According to r2SCAN, bismuth tantalate (space group Cmc21, #36) has an electronic part of the relative permittivity at the r²SCAN level of 5.41.
According to r2SCAN, Rb2Pb2O3 (space group R32, #155) has an electronic part of the relative permittivity at the r²SCAN level of 4.42.
According to r2SCAN, Y3Sc2Al3O12 (space group Ia-3d) has an electronic part of the relative permittivity at the r²SCAN level of 3.66.
Measurements on AgCl (Fm-3m) find an electronic permittivity of 3.92 (298 K). At the r2SCAN level, rock salt silver chloride (space group Fm-3m, #225) shows an electronic part of the relative permittivity at the r²SCAN level of 4.52.